Computed values

Crystal, Symmetry, Theory, Calculated bandgap energy [eV]
ordered Ba1.5Ca0.5WO3F4, P1, HSE06, 5.36
LiLuNiSi, F-43m, HISS, 0.83